Simulation summary

Ag4CuI5 (space group P-1, #2) | r2SCAN+rVV10, harmonic | square root of the one-axis MSD of silver atoms at 298 K from vdW-corrected r²SCAN: 0.213 Å